Computed values

pre-reactive complex for the silylation reaction AlCl₃ + Si₂H₆ → Al(SiH₃)Cl₂ + SiH₃Cl in the gas phase, multiplicity: singlet; ωB97X-D3(BJ); entropy at 298 K and 1 bar relative to the separated reactants: -140.3 J/(mol K); Al-H distance (additional bond between the two reactants): 1.85 Å; Al-H Mayer bond order (additional bond between the two reactants): 0.27; total Hirshfeld charge on the first reactant's atoms: -0.14 e
hydroxylated α-Al2O3(0001), with 15.3 bridging OH per nm², Ti atom (bonded to 4 O, and to O of the surface) of intact adsorbed Ti(OiPr)4, coverage 0.73 per nm²; r2SCAN ΔSCF on r2SCAN+rVV10 geometries (remark: its lab check passed, but had no case like this; its calibration, in a metal, may not carry over; less sure, as electrons probably drifted into a level that the hole pulls down; less sure for a transition metal in a compound); core-level Ti 2p3/2 binding energy (from the vacuum level of the adsorbate-free surface, calibrated to one measured line): 462.02 eV
fluorinated MgO(111) surface (13.1 bridging F/nm²) after substitution of 4.4 O/nm² with 2 F per O, removal of one surface atom as MgF2(g), surface unit cell of 0.92 nm²; RPBE//r2SCAN+rVV10 (remark: not checked against measurements; a rebuilt layer, which a real surface needn't reach; an upper bound); removal energy (at the easiest site found, with any ligands taken from the surface): 3.52 eV
Si0.5Ge0.5(100)-(2×1), with one Cl on each dimer atom, etch step Cl2(g) → Cl (on the site's neighbour Ge and the site's own Ge) + Cl (on the site's own Ge), with the surface's Ge-Ge parted (the first reaction of Cl2 near the Ge-Si back bond of (*Ge)(*Si)GeCl2; once the site has reacted with 1 Cl2), at a site with one Ge that starts bonded to Cl at 2.18, Cl at 2.27, Si at 2.44 and Ge at 2.52 Å, 1.22 nm² cell; transition-state theory on r2SCAN+rVV10 (remark: this method missed its lab check on barriers; another bond may react more easily; includes the strain of a crowded layer; one random arrangement of the alloy); log10 of the rate of crossing the barrier in s⁻¹ (from the gas at 1 Torr, per free site, 25 °C): -4.2; log10 of the rate of crossing the barrier in s⁻¹ (from the gas at 1 Torr, per free site, 250 °C): -1.4; log10 of the rate of crossing the barrier in s⁻¹ (from the gas at 1 Torr, per free site, 600 °C): 0.2; log10 of the rate constant of crossing the barrier in s⁻¹ (from the adsorbed state, 25 °C): 2.3; log10 of the rate constant of crossing the barrier in s⁻¹ (from the adsorbed state, 250 °C): 6.4